DFT results

Q: What does r2SCAN give for a film of Ni₃Si on Si (001)?
A: The interfacial energy is 0.800 J m⁻².

Task: estimate the r2SCAN result for a film of W on InGaP₂ (110).
Answer: interfacial energy 1.56 J m⁻²

Task: estimate the r2SCAN result for K on GaP(001).
Answer: interfacial energy 0.0165 J m⁻²

Task: estimate the r2SCAN result for a film of K on Ga₂AsP (110).
Answer: interfacial energy -0.111 J m⁻²

Task: estimate the r2SCAN result for a film of CoSi₂ on AlGaAs₂ (110).
Answer: interfacial energy 1.44 J m⁻²

Q: What does r2SCAN give for a film of K on CdTe (001)?
A: The interfacial energy is -1.96 J m⁻².

Task: estimate the r2SCAN result for TiN on Si(001).
Answer: interfacial energy 2.17 J m⁻²

Q: What does r2SCAN give for a film of Zr on Ga₂AsP (001)?
A: The interfacial energy is -1.90 J m⁻².

Task: estimate the r2SCAN result for a film of Pt₂Si on Ga₂AsP (001).
Answer: interfacial energy 0.540 J m⁻²

Task: estimate the r2SCAN result for a film of Cu on InP (110).
Answer: interfacial energy 1.02 J m⁻²

Task: estimate the r2SCAN result for ErSb on Si(001).
Answer: interfacial energy 1.03 J m⁻²

Q: What does r2SCAN give for Eu on CdZnTe2(110)?
A: The interfacial energy is -3.38 J m⁻².

Q: What does r2SCAN give for a film of Zn on Ge (111)?
A: The interfacial energy is 0.584 J m⁻².

Task: estimate the r2SCAN result for a film of V on Si (110).
Answer: interfacial energy -0.0244 J m⁻²

Task: estimate the r2SCAN result for Pd2Si on CdSe(000-1).
Answer: interfacial energy 1.16 J m⁻²

Task: estimate the r2SCAN result for a film of Sc on InAlAs₂ (001).
Answer: interfacial energy -2.24 J m⁻²

Q: What does r2SCAN give for WGe2 on InGaAs2(001)?
A: The interfacial energy is 1.38 J m⁻².

Task: estimate the r2SCAN result for a film of VGe₂ on Ge (110).
Answer: interfacial energy 0.906 J m⁻²

Task: estimate the r2SCAN result for Os on InAlAs2(110).
Answer: interfacial energy 1.54 J m⁻²

Task: estimate the r2SCAN result for a film of ScAs on Ga₂AsP (001).
Answer: interfacial energy 0.913 J m⁻²

Task: estimate the r2SCAN result for a film of Cr₃Si on InAlAs₂ (110).
Answer: interfacial energy 2.31 J m⁻²

Q: What does r2SCAN give for a film of TaSi₂ on CdSe (0001̄)?
A: The interfacial energy is 1.57 J m⁻².

Task: estimate the r2SCAN result for a film of Sm on ZnTe (001).
Answer: interfacial energy -2.66 J m⁻²

Q: What does r2SCAN give for a film of TaSi₂ on Si (111)?
A: The interfacial energy is 1.82 J m⁻².

Task: estimate the r2SCAN result for a film of GdSi on SiGe (110).
Answer: interfacial energy 0.783 J m⁻²

Q: What does r2SCAN give for Ca on ZnTe(001)?
A: The interfacial energy is -3.66 J m⁻².

Task: estimate the r2SCAN result for a film of ZrSi₂ on InP (001).
Answer: interfacial energy -0.108 J m⁻²

Task: estimate the r2SCAN result for a film of Sc₃Si₅ on ZnS (110).
Answer: interfacial energy -0.00188 J m⁻²

Q: What does r2SCAN give for a film of Pd on AlAs (110)?
A: The interfacial energy is -1.80 J m⁻².

Task: estimate the r2SCAN result for a film of NiGe on Ga₂AsSb (001).
Answer: interfacial energy 0.978 J m⁻²

Task: estimate the r2SCAN result for a film of Ru on AlP (110).
Answer: interfacial energy 1.17 J m⁻²

Q: What does r2SCAN give for a film of Mg on AlP (001)?
A: The interfacial energy is 0.168 J m⁻².